Q: What does r2SCAN+rVV10 give for the (311) surface of Sc2TcAl [Fm-3m]?
A: The surface energy is 2.03 J/m2.

Task: estimate the r2SCAN result for the Sr3TiV2O9(01-12) surface [P-3m1].
Answer: surface energy 1.11 J/m2

Q: What does r2SCAN give for the Mg2TiO3(01-15) surface [R-3m] (remark: may be polar)?
A: The surface energy is 1.50 J/m2.

Q: What does r2SCAN give for the Ca2AuP(331) surface [Fm-3m]?
A: The surface energy is 0.70 J/m2.

Task: estimate the r2SCAN+rVV10 result for the (001) surface of Sr3Pd2O5 [Immm].
Answer: surface energy 0.87 J/m2

Q: What does r2SCAN+rVV10 give for the HoMg2S3(10-13) surface [P-3m1]?
A: The surface energy is 0.85 J/m2.

Task: estimate the PBEsol result for the (0001) surface of Ca2Cu3Zn8Al6 [R-3m].
Answer: surface energy 1.11 J/m2

Task: estimate the r2SCAN+rVV10 result for the CdZnSb4(100) surface [F222] (remark: may be polar).
Answer: surface energy 0.60 J/m2